## reactant-side complex (gas-phase protolysis, Ga(C2H5)(CH3O)2 + CH3OH → Ga(CH3O)3 + C2H6), singlet
PW6B95-D3(BJ)//ωB97X-D3(BJ) results
remark: not checked against measurements
enthalpy at 298 K relative to the separated reactants: -62.3 kJ/mol

## OH-terminated α-cristobalite SiO2(101) with 4.9 single Si-OH groups per nm², band of the Hf-O stretch of O bonded to Hf and Mg (one mode per cell) at the reacting site after the step Mg-O-H* + Hf(NMe2)4 → Mg-O-Hf(NMe2)3* + HNMe2 (earlier: MgCp2 binds at O-H and loses Cp as CpH, then H2O replaces the grafted group's Cp with OH, releasing CpH), 1.6 nm² cell
r2SCAN+rVV10 results
remark: such values missed their lab check in r2SCAN+rVV10; the product may have lower forms
harmonic wavenumber: 744 cm-1
harmonic wavenumber with D in place of H: 750 cm-1

## [Ti(C3H5O3)(OH)(H2O)3]2+ cation in aqueous media, octahedral, singlet, ligand bound by 1 alcohol O and 1 carboxyl O, protonated at carboxyl O; ligand, in any protonation state: L-lactate
ωB97M-V/SMD//B3LYP-D4 with 12 explicit outer waters results
total intrinsic atomic orbital charge on the outer waters: 0.79 e

## amorphous mixed oxide of indium, gallium and zinc in the atomic proportions 2:3:1, Ga atom (bonded to 5 O at 1.86 to 2.02 Å), defect-free, quenched sample 4
HSE06 on r2SCAN geometries results
remark: such values missed their lab check; a learned potential made the glass
quadrupole coupling C_Q of ⁷¹Ga: 9.2 MHz

## amorphous In-Ga-Zn oxide (In:Ga:Zn = 1:2:1), In atom (neighbours O at 2.04, 2.06, 2.16, 2.33, 2.33 and 2.37 Å; nearest metal Ga at 3.16 Å), defect-free, quenched sample 8
r2SCAN ΔSCF results
remark: not checked against measurements; a learned potential made the glass
core-level In 3d binding-energy shift (relative to its element's mean in the defect-free film): 0.07 eV

## diffusive transport of silicon along the Σ3[1-10](111) symmetric tilt GB in aluminum (fcc)
DFT (PBEsol) results
remark: the same calculation in r2SCAN missed its lab check
energy of the substitutional Si above the most stable state of Si there: 0.00 eV
energy of the pair of substitutional Si and a vacancy on Al sites above the most stable state of Si there: 0.66 eV
energy of the Si interstitial or interstitialcy above the most stable state of Si there: 1.98 eV

## gaseous P(SiMe3)Cl2, name: dichloro(trimethylsilyl)phosphine
ωB97M-V without VV10//ωB97X-D3(BJ) results
remark: not checked against measurements
mean static electronic polarizability: 17.6 Å³

## bixbyite Y2O3, F_O–F_O pair, charge -1, spin 1/2, about C1 symmetry, nucleus: Y with 6 O at 2.24 to 2.37 Å, 3.74 Å from the atom with the most spin
DD-PBE0 on HSE06 geometries results
remark: hardly checked against measurements for such a metal; the orbital term is left out, and may be large; the isotropic part lacks core polarization
isotropic ⁸⁹Y hyperfine coupling a: -17.5 MHz
axial ⁸⁹Y hyperfine coupling b (A∥ = a + 2b): -2.68 MHz

## clean monoclinic ZrO2(-111) surface, C atom (bonded to 3 H and N; one of 6 alike) of intact adsorbed SiH(NMe2)3, coverage 0.75 per nm²
r2SCAN ΔSCF on r2SCAN+rVV10 geometries results
remark: its lab check passed, but had no case like this
core-level C 1s binding energy (from the vacuum level of the adsorbate-free surface, calibrated to one measured line): 290.56 eV

## amorphous Ga-Zn-O with Ga:Zn = 1:1, O atom (bonded to 2 Ga and 1 Zn; 2.41 Å from the defect) at interstitial H (charge -1; as H on metal; nearest metals Zn at 1.7 Å, Ga at 1.8 Å, Zn at 2.6 Å, Ga at 2.7 Å and Zn at 2.7 Å)
DFT (r2SCAN) results
remark: such values missed their lab check; a learned potential made the glass; usually not the lowest form at this charge
quadrupole coupling C_Q of ¹⁷O: 5.24 MHz
field-gradient asymmetry η: 0.34

## amorphous In-Zn-O with In:Zn = 1:2, O atom (bonded to 2 In and 2 Zn; 3.95 Å from the defect) at an O vacancy (charge +2; the missing O was bonded to 5 Zn; nearest metals Zn at 2.0 Å, Zn at 2.1 Å, Zn at 2.1 Å, Zn at 2.5 Å and Zn at 2.5 Å)
HSE06 on r2SCAN geometries results
remark: such values missed their lab check; a learned potential made the glass; includes a lasting rearrangement of the glass
quadrupole coupling C_Q of ¹⁷O: 1.15 MHz

## clean InSb(110), reaction Ga(C2H5)3(g) → Ga(C2H5)2* + C2H5* (dissociative adsorption; Ga(C2H5)2 goes to the Sb atom and C2H5 to the In atom) at two bonded surface atoms (bare In and bare Sb), 1.80 nm² cell
rev-vdW-DF2//r2SCAN+rVV10 results
remark: not checked against measurements
adsorption energy before reaction (negative if bound): -0.71 eV
reaction energy (from the separated reactants to the product): -0.86 eV